Calculated properties

- Ca2B2O5 (space group P-1): DFT-r2SCAN electron eff. mass (27° off the (100) normal) 0.44 m_e, electron m* at 4° relative to [1−11] 0.60 m_e, electron m* at 15° relative to [011] 0.67 m_e
- dibarium nitride (Ba₂N) (space group P-3m1): r²SCAN+rVV10 imaginary dielectric function ε2 (interband only) at 0.5 eV 2.6, imaginary dielectric function ε2 (interband only) at 0.75 eV 8.3, imaginary dielectric function ε2 (interband only) at 1 eV 3.9, imaginary dielectric function ε2 (interband only) at 1.25 eV 1.9, imaginary dielectric function ε2 (interband only) at 1.5 eV 1.7, imaginary dielectric function ε2 (interband only) at 2 eV 4.6
- Fe₂Rb₃Se₄ (space group Pnma): r²SCAN+rVV10 mean Bader charge on rubidium atoms 0.80 e, mean Bader charge on iron atoms 0.96 e, mean Bader charge on selenium atoms -1.08 e
- PuPa₂Sr₃P₆ (space group C2/m): DFT-HSE06 calculated electronic band gap 0.00 eV
- NbRb₃F₈ (space group P6₃mc): DFT-r2SCAN hole effective mass along the c axis 2.2 m_e
- Pd₃La₂Sb (space group P6₃/mmc): DFT-r2SCAN compression modulus 87 GPa
- Al₃Au₇ (space group P6₃mc): DFT-r2SCAN bulk resistivity times mean free path along the axis where the product is largest 21.8 ×10⁻¹⁶ Ω m²
- TiCu₃F₈ (space group P1): r²SCAN+U ΔE_hull 87 meV per atom, crystal density 4.22 g/cc
- NaY(PO4)F (space group C2/m): DFT-r2SCAN ratio of bulk to shear moduli (K/G) 2.24, longitudinal speed of sound 6.83 km/s, shear-wave speed cs 3.61 km/s, average speed of sound 4.04 km/s, θD 525 K, minimum lattice contribution to the thermal conductivity 1.5 W/mK
- C₁₆H₁₇BrN₂O₄ (space group P-1): DFT-HSE06 calculated smallest valence-to-conduction band separation at the same k-point 3.34 eV, calculated band gap in the presence of spin-orbit coupling 3.31 eV
- AgTi₂Hf (space group P4/mmm): DFT-r2SCAN D(EF) 0.73 per eV per atom
- Ti₃Fe₉O₁₆ (space group P-1): r²SCAN+U net magnetic moment μ 0.07 μB per atom
- ZnAuMg (space group P-62m): DFT-r2SCAN unscreened Drude plasma energy 6.12 eV, smallest principal value of unscreened ħω_p 5.99 eV, energy of the lowest-lying plasmon 9.35 eV, plasmonic quality factor −ε1/ε2 at 633 nm 1.6, solar absorptance of an opaque sample 16 %, T_lum (film thickness 10 nm) 22 %
- RuSrAs₂ (space group P4/nmm): DFT-r2SCAN bulk resistivity times mean free path along the axis where the product is largest 502 ×10⁻¹⁶ Ω m²
- Cu₃Pd₂La (space group P6/mmm): DFT-r2SCAN imaginary dielectric function ε2 (interband only) at 3 eV 12, imaginary dielectric function ε2 (interband only) at 5 eV 6.5
- ordered ScMg₀.₇₅Zn₀.₂₅ (space group P4/mmm): DFT-r2SCAN largest sphere-integrated spin magnetisation 0.23 μB
- Zn₂FeHf₈ (space group C2/m): DFT-r2SCAN D(EF) 0.59 per eV per atom
- AuMg₂Ge (space group Pmmn): DFT-r2SCAN bulk resistivity times mean free path along the axis where the product is largest 19.0 ×10⁻¹⁶ Ω m²
- CaHfO3 (space group R-3c): DFT-r2SCAN Hf 5d electron count per atom (filled states) 1.8, occupied Hf 5d band centre relative to the VBM -2.87 eV, O 2p electron count per atom (filled states) 5.1, occupied O 2p band centre relative to the VBM -1.78 eV
- Mg₄LaSi₂ (space group P4₂/mnm): DFT-r2SCAN volume-specific absorption cross-section σ_abs/V of a small sphere in H₂O (400–700 nm) 15 μm²/μm³, volume-specific absorption cross-section σ_abs/V of a small sphere in H₂O (700–1350 nm) 5.8 μm²/μm³
- Hf₂MgRb₂Se₆ (space group C2/m): r²SCAN+rVV10 average QTAIM atomic volume of Rb 28.3 Å³, average QTAIM atomic volume of Mg 6.1 Å³, average QTAIM atomic volume of Hf 13.2 Å³, average QTAIM atomic volume of Se 35.9 Å³
- GdLaO₂I₂ (space group P4mm): DFT-HSE06 calculated smallest valence-to-conduction band separation at the same k-point 4.51 eV, calculated band gap in the presence of spin-orbit coupling 4.14 eV
- Cd₂OSe (space group I-42d): DFT-r2SCAN second-order elastic constant C11 85.6 GPa, second-order elastic constant C12 69.3 GPa, second-order elastic constant C13 70.4 GPa, second-order elastic constant C33 85.1 GPa, second-order elastic constant C44 28.3 GPa, second-order elastic constant C66 18.1 GPa
- NiCuPbF₆ (space group P-31c): r²SCAN+U fluorine site moment 0.00 μB
- pyrochlore lutetium dititanate: GW (G0W0 from r²SCAN) calculated smallest valence-to-conduction band separation at the same k-point 4.62 eV, Z(VBM) 0.75, quasiparticle renormalization factor Z at the CBM 0.75, calculated band gap in the presence of spin-orbit coupling 4.53 eV, calculated direct band gap with SOC 4.60 eV
- Co₂CrMo (space group P4/mmm): DFT-r2SCAN Cr–Co nearest-neighbor distance 2.57 Å, Mo–Co nearest-neighbor distance 2.57 Å
- ZnPdLa₂ (space group P2₁/m): DFT-r2SCAN atomic volume 26.7 Å³ per atom
- Ba(OH)I·4H₂O (space group P-1): r²SCAN+rVV10 shifted to the HSE06 gap direct-transition absorption onset at α = 1 × 10⁴ cm⁻¹ 4.89 eV, calculated absorption onset relative to the band gap 0.07 eV, direct-transition absorption onset at α = 10 × 10⁴ cm⁻¹ 5.79 eV, coefficient of direct absorption for 589 nm light 0.00 per μm, maximum theoretical PV efficiency for a 0.5-micrometer-thick absorber (direct absorption only) 0.0 %
- InRhBa₄ (space group C2/c): DFT-r2SCAN In 5p electron count per atom (filled states) 3.4, band center ε_5p − EF of occupied In states -0.78 eV
- AgCo5Se8 (space group Cm): DFT-r2SCAN Co–Se nearest-neighbor distance 2.32 Å, Ag–Se nearest-neighbor distance 2.64 Å
- Zn₂AgMg₃ (space group P4/mmm): DFT-r2SCAN unscreened Drude plasma energy 7.74 eV, smallest principal value of unscreened ħω_p 7.35 eV, energy of the lowest-lying plasmon 10.58 eV, plasmonic quality factor −ε1/ε2 at 633 nm 2.0, solar absorptance of an opaque sample 15 %, T_lum (film thickness 10 nm) 20 %
- GaInSe₃ (space group P6₁): r²SCAN+rVV10 ΔE_hull 0.0 meV per atom, cohesive energy (E_coh) 3.45 eV atom⁻¹, crystal density 5.27 g/cc